Computed values

When cubic Laves phase ScIr$_2$ is calculated with DFT (r2SCAN), the V$_{zz}$ at the Sc nucleus is 0.00 ×10²¹ V/m².
We ran r²SCAN+rVV10 on orthorhombic C$_{12}$H$_{13}$ClN$_2$O (Pmn2$_1$) and found that its V$_{zz}$ at the O nucleus is -13.8 ×10²¹ V/m², its asymmetry parameter η of the O EFG tensor is 0.42, its magnitude of the O quadrupole coupling constant is 8.57 MHz, its highest NQR transition frequency for O is 2.49 MHz, its V$_{zz}$ at the Cl nucleus is 3.38 ×10²¹ V/m² and its asymmetry parameter η of the Cl EFG tensor is 0.14.
We ran DFT (r2SCAN) on cubic AlTi$_3$N$_4$ (Pm$\bar{3}$m) and found that its V$_{zz}$ at the Al nucleus is 0.00 ×10²¹ V/m², its V$_{zz}$ at the Ti nucleus is -1.01 ×10²¹ V/m², its asymmetry parameter η of the Ti EFG tensor is 0.00, its magnitude of the Ti quadrupole coupling constant is 6.02 MHz and its highest NQR transition frequency for Ti is 1.29 MHz.
When monoclinic Ba$_2$PtNpO$_6$ (C2/m) is calculated with r²SCAN+U, the V$_{zz}$ at the Ba nucleus is -10.3 ×10²¹ V/m², the asymmetry parameter η of the Ba EFG tensor is 0.24, the magnitude of the Ba quadrupole coupling constant is 58.6 MHz and the highest NQR transition frequency for Ba is 29.6 MHz.
When tetragonal RhPd$_3$Cu$_2$ (P4/mmm) is calculated with DFT (r2SCAN), the V$_{zz}$ at the Rh nucleus is -2.74 ×10²¹ V/m², the asymmetry parameter η of the Rh EFG tensor is 0.00, the V$_{zz}$ at the Cu nucleus is -0.33 ×10²¹ V/m², the asymmetry parameter η of the Cu EFG tensor is 0.00, the magnitude of the Cu quadrupole coupling constant is 1.74 MHz and the highest NQR transition frequency for Cu is 0.871 MHz.
When CaLa5Se6 (C2/m) is calculated with r²SCAN+rVV10, the V$_{zz}$ at the Ca nucleus is -0.02 ×10²¹ V/m².
We ran DFT (r2SCAN) on tetragonal Sc$_3$RuPd$_2$ (P4/mmm) and found that its V$_{zz}$ at the Ru nucleus is 5.75 ×10²¹ V/m², its asymmetry parameter η of the Ru EFG tensor is 0.00, its magnitude of the Ru quadrupole coupling constant is 64.0 MHz, its highest NQR transition frequency for Ru is 19.2 MHz, its V$_{zz}$ at the Pd nucleus is -3.00 ×10²¹ V/m² and its asymmetry parameter η of the Pd EFG tensor is 0.00.
When hexagonal Y$_3$Mg$_3$PtSi$_2$ (P$\bar{6}$2m) is calculated with DFT (r2SCAN), the V$_{zz}$ at the Si nucleus is -1.48 ×10²¹ V/m² and the asymmetry parameter η of the Si EFG tensor is 0.00.
When monoclinic Ag$_2$CuAlF$_6$ (C2/m) is calculated with DFT (r2SCAN), the V$_{zz}$ at the Ag nucleus is -6.99 ×10²¹ V/m², the asymmetry parameter η of the Ag EFG tensor is 0.14, the V$_{zz}$ at the Cu nucleus is 4.67 ×10²¹ V/m², the asymmetry parameter η of the Cu EFG tensor is 0.28, the magnitude of the Cu quadrupole coupling constant is 24.8 MHz and the highest NQR transition frequency for Cu is 12.6 MHz.
We ran r²SCAN+rVV10 on tetragonal CsCd$_4$As$_3$ (P4/mmm) and found that its V$_{zz}$ at the Cs nucleus is -0.21 ×10²¹ V/m², its asymmetry parameter η of the Cs EFG tensor is 0.00, its magnitude of the Cs quadrupole coupling constant is 0.017 MHz, its highest NQR transition frequency for Cs is 0.004 MHz, its V$_{zz}$ at the Cd nucleus is -9.19 ×10²¹ V/m² and its asymmetry parameter η of the Cd EFG tensor is 0.54.
We ran DFT (r2SCAN) on monoclinic Ba$_2$Ir$_2$Ga$_2$B (C2/m) and found that its V$_{zz}$ at the Ba nucleus is -5.91 ×10²¹ V/m², its asymmetry parameter η of the Ba EFG tensor is 0.01, its magnitude of the Ba quadrupole coupling constant is 33.7 MHz, its highest NQR transition frequency for Ba is 16.9 MHz, its V$_{zz}$ at the Ga nucleus is 9.13 ×10²¹ V/m² and its asymmetry parameter η of the Ga EFG tensor is 0.89.
When monoclinic Ba$_2$InBiSb (P2$_1$/m) is calculated with r²SCAN+rVV10, the V$_{zz}$ at the In nucleus is -12.2 ×10²¹ V/m², the asymmetry parameter η of the In EFG tensor is 0.85, the magnitude of the In quadrupole coupling constant is 229 MHz, the highest NQR transition frequency for In is 35.8 MHz, the V$_{zz}$ at the Bi nucleus is 52.9 ×10²¹ V/m² and the asymmetry parameter η of the Bi EFG tensor is 0.92.